Computed values

At the HSE level, SiGe7 (space group I-42m) (remark: doubtful: it includes the strain energy of another functional's geometry) shows a formation energy of 0.01 eV/atom.
According to RS-DDH, Li4BaP2 (space group R-3m) has a calculated direct gap Eg,dir of 1.981 eV.